Calculated properties

Crystal, Case, Functional, Remark, Initial-state O 1s core-level shift (CLS) from the mean O binding energy in the defect-free film [eV], "O 1s BE shift (initial state only, same atom, defective minus pristine) [eV]"
reduced-density amorphous InGaZnO4 (ρ = 5.24 g cm⁻³), "O atom (bonded to 2 In and 1 Ga; to 2 In and 2 Ga without the defect; 3.96 Å from the defect) at an O vacancy holding two H (charge +2; as one H on metal and a hydroxyl; the missing O was bonded to 1 In, 1 Ga and 1 Zn; nearest metals Ga at 1.6 Å, Zn at 2.0 Å, Zn at 3.0 Å, In at 3.0 Å and In at 3.6 Å)", r²SCAN, "not checked against measurements; a learned potential made the glass; without the cell's charged background, about 0.2 eV higher per unit of positive charge; with the core hole its sign may differ", 0.10, -0.10